Calculations on the reaction [C4H10O3P]* + Ru(dmbd)(CO)3 → [C4H10O3P]Ru(dmbd)(CO)2* + CO (Ru(dmbd)(CO)3 = tricarbonyl(2,3-dimethylbutadiene)ruthenium) at a full inhibitor layer of butylphosphonic acid (bound by BuPO3H2 → PC4H10O3* + ½ H2; 5.6 per nm²) on clean TiN(100) (supercell area 1.78 nm², p_gas = 10 Pa) with transition-state theory on optB88-vdW//r2SCAN+rVV10 (remark: not checked against measurements; from a constrained structure, not a true saddle; with estimated vibrations) yield an Arrhenius activation energy referenced to the adsorbed state at 250 °C of 7.48 eV, a log k (base 10, k in s⁻¹) for the surface reaction from the adsorbed state at 250 °C of -61.0 and a log10 γ (γ = reaction probability per collision) at 250 °C of -74.7.
With transition-state theory on optB88-vdW//r2SCAN+rVV10, we obtain for the reaction HfI4 → HfI3* + I* on bare W(110) (1.13 nm² cell, gas at 10 Pa) (remark: r2SCAN+rVV10 missed its lab check on sticking probabilities) an Arrhenius activation energy referenced to the adsorbed state at 250 °C of 0.17 eV, a log k (base 10, k in s⁻¹) for the surface reaction from the adsorbed state at 250 °C of 10.6 and a base-10 logarithm of the per-site forward rate in s⁻¹ at 250 °C, assuming no reverse reaction of 3.9.
With transition-state theory on optB88-vdW//r2SCAN+rVV10, we obtain for the reaction O-H* + HfCl4 → O-HfCl3* + HCl at a full inhibitor layer of aniline (bound by aniline → C6H6N* + H*; 1.4 per nm²) on dehydrated a-SiO2 (1.4 free OH nm⁻², strained and exposed Si) (supercell area 1.45 nm², p_gas = 10 Pa) (remark: not checked against measurements; one patch of a glass that a learned potential made; the slab has a lower form; with estimated vibrations) an Arrhenius activation energy referenced to the adsorbed state at 250 °C of 0.56 eV, a log k (base 10, k in s⁻¹) for the surface reaction from the adsorbed state at 250 °C of 7.7, a lg(k_rev/s⁻¹), T = 250 °C of 8.1, an Arrhenius-form activation energy for release of the gaseous product from the surface at 250 °C of 0.44 eV, a log10 k_des (k_des in s⁻¹) for the gaseous product at 250 °C of 11.1 and a log10 γ (γ = reaction probability per collision) at 250 °C of 0.0.
Calculations on the reaction O-H* + Ti(NMe2)4 → O-Ti(NMe2)3* + HNMe2 (Ti(NMe2)4 = tetrakis(dimethylamido)titanium) on Cu2O(100) with 5.6 bridging OH per nm² (a model of copper's native oxide) (1.43 nm² cell, gas at 10 Pa) with transition-state theory on optB88-vdW//r2SCAN+rVV10 (remark: r2SCAN+rVV10 missed its lab check on sticking probabilities) yield an Arrhenius activation energy referenced to the adsorbed state at 250 °C of 0.18 eV, a log k (base 10, k in s⁻¹) for the surface reaction from the adsorbed state at 250 °C of 8.9, a lg(k_rev/s⁻¹), T = 250 °C of 7.6 and a log10 γ (γ = reaction probability per collision) at 250 °C of -0.1.
With transition-state theory on rev-vdW-DF2//r2SCAN+rVV10, we obtain for the reaction O-H* + SnCl4 → O-SnCl3* + HCl on amorphous Si2N2O with 1.7 NH2, 3.4 OH and 3.4 NH per nm² (1.18 nm² cell, gas at 10 Pa) (remark: this method missed its lab check on sticking probabilities; its edge-sharing tetrahedra may be unusually reactive; one patch of a glass that a learned potential made; the slab has a lower form; with estimated vibrations) an Arrhenius activation energy referenced to the adsorbed state at 250 °C of 0.75 eV, a log k (base 10, k in s⁻¹) for the surface reaction from the adsorbed state at 250 °C of 5.2, a lg(k_rev/s⁻¹), T = 250 °C of 11.8 and a log10 γ (γ = reaction probability per collision) at 250 °C of -3.7.
Calculations on the reaction HfCp2Cl2 → C10H9Cl2Hf* + H* (by C-H scission; HfCp2Cl2 = dichlorobis(cyclopentadienyl)hafnium) at a full inhibitor layer of (dimethylamino)trimethylsilane (bound by SiMe3(NMe2) → SiC5H14N* + ½ H2; 1.9 per nm²) on bare Ru(0001) (1.57 nm² cell, gas at 10 Pa) with transition-state theory on optB88-vdW//r2SCAN+rVV10 (remark: not checked against measurements; an unconfirmed saddle; the inhibitors move aside, over an unknown barrier; with estimated vibrations) yield an Arrhenius activation energy referenced to the adsorbed state at 250 °C of 0.26 eV, a log k (base 10, k in s⁻¹) for the surface reaction from the adsorbed state at 250 °C of 9.7, a lg(k_rev/s⁻¹), T = 250 °C of 7.2 and a log10 γ (γ = reaction probability per collision) at 250 °C of -2.3.
With transition-state theory on HSE06-D3(BJ)//r2SCAN+rVV10, we obtain for the reaction [C4H6O2]H* + RuO4 → [C4H6O2]ORuO2(OH)* at a full inhibitor layer of butanoic acid (bound by nPrCOOH + NH2* → C4H7O2* + NH3; 4.3 per nm²) on amorphous Si3N4 with 4.3 NH2 and 4.3 NH per nm² (1.16 nm² cell, gas at 10 Pa) (remark: not checked against measurements; its edge-sharing tetrahedra may be unusually reactive; its electronic state is in doubt; one patch of a glass that a learned potential made; the slab has a lower form; with estimated vibrations) an Arrhenius activation energy referenced to the adsorbed state at 250 °C of 0.95 eV, a log k (base 10, k in s⁻¹) for the surface reaction from the adsorbed state at 250 °C of 3.3, a lg(k_rev/s⁻¹), T = 250 °C of -11.8 and a log10 γ (γ = reaction probability per collision) at 250 °C of -8.0.
With transition-state theory on rev-vdW-DF2//r2SCAN+rVV10, we obtain for the reaction [C2H5O]* + HfI4 → I* + [C2H5O]HfI3 at a full inhibitor layer of ethanol (bound by EtOH + OH* → C2H5O* + H2O; 5.9 per nm²) on a-HfO2 (6.7 OH/nm²) (supercell area 1.19 nm², p_gas = 10 Pa) (remark: not checked against measurements; from a constrained structure, not a true saddle; one patch of a glass that a learned potential made; the products lie above the transition state; with estimated vibrations) an Arrhenius activation energy referenced to the adsorbed state at 250 °C of 0.61 eV, a log k (base 10, k in s⁻¹) for the surface reaction from the adsorbed state at 250 °C of 6.1 and a log10 γ (γ = reaction probability per collision) at 250 °C of -6.9.
With transition-state theory on HSE06-D3(BJ)//r2SCAN+rVV10, we obtain for the reaction O-H* + Ru(tmm)(CO)3 → O-Ru(CO)3(tmm·H)* (Ru(tmm)(CO)3 = tricarbonyl(trimethylenemethane)ruthenium) at a full inhibitor layer of ethanol (bound by EtOH + OH* → C2H5O* + H2O; 4.1 per nm²), less one molecule per cell, on amorphous TiO2 with 4.1 OH per nm² (1.46 nm² cell, gas at 10 Pa) (remark: not checked against measurements; one patch of a glass that a learned potential made; with estimated vibrations) an Arrhenius activation energy referenced to the adsorbed state at 250 °C of 1.49 eV, a log k (base 10, k in s⁻¹) for the surface reaction from the adsorbed state at 250 °C of -1.8, a lg(k_rev/s⁻¹), T = 250 °C of 2.0 and a base-10 logarithm of the per-site forward rate in s⁻¹ at 250 °C, assuming no reverse reaction of -9.1.
With transition-state theory on HSE06-D3(BJ)//r2SCAN+rVV10, we obtain for the reaction O-H* + Ru(C6H6)(chd) → O-Ru(C6H6)(chd·H)* (Ru(C6H6)(chd) = (benzene)(1,3-cyclohexadiene)ruthenium) on a-Al2O3 (7.2 OH/nm²) (supercell area 1.11 nm², p_gas = 10 Pa) (remark: r2SCAN+rVV10 missed its lab check on sticking probabilities; a lower path may exist; includes a surface proton's move; one patch of a glass that a learned potential made; other bonds change too; the slab has a lower form) an Arrhenius activation energy referenced to the adsorbed state at 250 °C of 1.00 eV, a log k (base 10, k in s⁻¹) for the surface reaction from the adsorbed state at 250 °C of 1.5 and a base-10 logarithm of the per-site forward rate in s⁻¹ at 250 °C, assuming no reverse reaction of -2.4.
With transition-state theory on ωB97M-V//r2SCAN+rVV10, we obtain for the reaction O-H* + HfCl4 → O-HfCl3* + HCl at a full inhibitor layer of acetic acid (bound by AcOH + OH* → C2H3O2* + H2O; 4.1 per nm²), less one molecule per cell, on amorphous MoO3 with 4.1 OH per nm² (a model of molybdenum's native oxide) (1.46 nm² cell, gas at 10 Pa) (remark: not checked against measurements; a structure isn't fully relaxed; from a constrained structure, not a true saddle; one patch of a glass that a learned potential made; the reference layer relaxed to a lower form; the true top may be higher; with estimated vibrations) an Arrhenius activation energy referenced to the adsorbed state at 250 °C of 0.49 eV, a log k (base 10, k in s⁻¹) for the surface reaction from the adsorbed state at 250 °C of 8.4 and a log10 γ (γ = reaction probability per collision) at 250 °C of 0.0.
With transition-state theory on ωB97M-V//r2SCAN+rVV10, we obtain for the reaction O-H* + HfCl4 → O-HfCl3* + HCl at a full inhibitor layer of bis(dimethylamino)dimethylsilane (bound by SiMe2(NMe2)2 + H* → SiC4H12N* + C2H7N; 3.1 per nm²) on a-Ta2O5 (4.7 OH/nm²) (supercell area 1.27 nm², p_gas = 10 Pa) (remark: not checked against measurements; an unconfirmed saddle; one patch of a glass that a learned potential made; the slab has a lower form; with estimated vibrations) an Arrhenius activation energy referenced to the adsorbed state at 250 °C of 0.93 eV, a log k (base 10, k in s⁻¹) for the surface reaction from the adsorbed state at 250 °C of 1.8 and a log10 γ (γ = reaction probability per collision) at 250 °C of -11.1.
With transition-state theory on r2SCAN+rVV10, we obtain for the reaction Ta(NMe2)5 → C10H29N5Ta* + H* (by C-H scission; Ta(NMe2)5 = pentakis(dimethylamido)tantalum) at a full inhibitor layer of acetic acid (bound by AcOH → C2H3O2* + ½ H2; 6.7 per nm²), less one molecule per cell, on bare Cu(111) surface (supercell area 1.48 nm², p_gas = 10 Pa) (remark: not checked against measurements; the inhibitors move aside, over an unknown barrier; with estimated vibrations) an Arrhenius activation energy referenced to the adsorbed state at 250 °C of 1.64 eV, a log10 of the prefactor of the reaction from the adsorbed state in s⁻¹ at 250 °C of 14.1, a log k (base 10, k in s⁻¹) for the surface reaction from the adsorbed state at 250 °C of -1.7, a lg(k_rev/s⁻¹), T = 250 °C of -0.5 and a log10 γ (γ = reaction probability per collision) at 250 °C of -14.1.
With transition-state theory on r2SCAN+rVV10, we obtain for the reaction SiMe3(NMe2) → C5H14NSi* + H* (by C-H scission; SiMe3(NMe2) = (dimethylamino)trimethylsilane) on bare Si-Co-Si-terminated CoSi2(111) surface (supercell area 1.10 nm², p_gas = 10 Pa) (remark: this method missed its lab check on sticking probabilities) an Arrhenius activation energy referenced to the adsorbed state at 250 °C of 0.57 eV, a log10 of the prefactor of the reaction from the adsorbed state in s⁻¹ at 250 °C of 14.9, a log k (base 10, k in s⁻¹) for the surface reaction from the adsorbed state at 250 °C of 9.4, a lg(k_rev/s⁻¹), T = 250 °C of 7.8 and a log10 γ (γ = reaction probability per collision) at 250 °C of -0.4.
With transition-state theory on rev-vdW-DF2//r2SCAN+rVV10, we obtain for the reaction Si-H* + Hf(MeCp)2Me(OMe) → Si-Hf(MeCp)2(OMe)* + CH4 (Hf(MeCp)2Me(OMe) = methoxo(methyl)bis(methylcyclopentadienyl)hafnium) on Si(100)-(2×1):H with one H per dimer atom (supercell area 1.18 nm², p_gas = 10 Pa) (remark: this method missed its lab check on sticking probabilities; with estimated vibrations) an Arrhenius activation energy referenced to the adsorbed state at 250 °C of 1.29 eV, a log k (base 10, k in s⁻¹) for the surface reaction from the adsorbed state at 250 °C of 0.8, a lg(k_rev/s⁻¹), T = 250 °C of 1.4 and a log10 γ (γ = reaction probability per collision) at 250 °C of -12.5.
Calculations on the reaction Ru(EtCp)2 → C14H17Ru* + H* (by C-H scission; Ru(EtCp)2 = bis(ethylcyclopentadienyl)ruthenium) at a full inhibitor layer of acetylacetone (enol) (bound by Hacac → C5H7O2* + ½ H2; 3.3 per nm²) on bare Mo(110) (1.54 nm² cell, gas at 10 Pa) with transition-state theory on optB88-vdW//r2SCAN+rVV10 (remark: not checked against measurements; with estimated vibrations) yield an Arrhenius activation energy referenced to the adsorbed state at 250 °C of 2.38 eV, a log k (base 10, k in s⁻¹) for the surface reaction from the adsorbed state at 250 °C of -10.0, a lg(k_rev/s⁻¹), T = 250 °C of 6.2 and a log10 γ (γ = reaction probability per collision) at 250 °C of -21.5.
With transition-state theory on HSE06-D3(BJ)//r2SCAN+rVV10, we obtain for the reaction O-H* + HfCl4 → O-HfCl3* + HCl on wurtzite CoO(0001) with 5.7 bridging OH per nm² (a model of native cobalt oxide) (supercell area 1.40 nm², p_gas = 10 Pa) (remark: r2SCAN+rVV10 missed its lab check on sticking probabilities; includes a rearrangement of the surface; other bonds change too; the products lie above the transition state; the saddle covers only an earlier part of the step; the saddle covers only part of the step; with estimated vibrations) an Arrhenius activation energy referenced to the adsorbed state at 250 °C of 0.59 eV and a log k (base 10, k in s⁻¹) for the surface reaction from the adsorbed state at 250 °C of 6.7.